Calculated properties

When the (100) surface plane of changchengite (BiIrS) (top layer BiS, then Ir) is calculated with r2SCAN, the perpendicular relaxation of the outermost sulfur atoms away from the slab's central plane is -0.16 Å and the perpendicular relaxation of the outermost bismuth atoms away from the slab's central plane is 0.09 Å. We ran r2SCAN on BaPt₂Ga₂ (100) (P2₁/c) (top layer Ga, then Pt and Ba) and found that its perpendicular relaxation of the outermost gallium atoms away from the slab's central plane is 0.14 Å. When Ba₃Zr₂S₇ (001) (I4/mmm) (top layer S, then Ba) is calculated with r2SCAN+rVV10, the perpendicular relaxation of the outermost sulfur atoms away from the slab's central plane is 0.01 Å. We ran r2SCAN on ZrAuIn (100) (F-43m) (top layer half a plane of Au, then ZrIn) and found that its perpendicular relaxation of the outermost gold atoms away from the slab's central plane is -0.32 Å. We ran r2SCAN on the (100) surface of MgAl2S4 (Pnma) (ending in Mg over 2 S) and found that its perpendicular relaxation of the outermost magnesium atoms away from the slab's central plane is -1.38 Å. We ran r2SCAN on V₆C₂N (10-11) (P-31m) (top layer V, then V and C) and found that its perpendicular relaxation of the outermost vanadium atoms away from the slab's central plane is -0.18 Å. We ran r2SCAN on CaRh₂Si₂ (001) (I4/mmm) (top layer half a plane of Ca, then Si) and found that its perpendicular relaxation of the outermost calcium atoms away from the slab's central plane is -0.24 Å. When CuMo₃S₄ (001) (P-1) (top layer Cu, then S) is calculated with r2SCAN, the perpendicular relaxation of the outermost copper atoms away from the slab's central plane is -0.85 Å.